Simulation summary

Mn(CO)2 + I⁺ dissociation channel of isolated MnI(CO)2⁺; ωB97M-V//ωB97X-D3(BJ) (remark: not checked against measurements; includes a large, rough spin-orbit shift); energy change on dissociation at 0 K 6.64 eV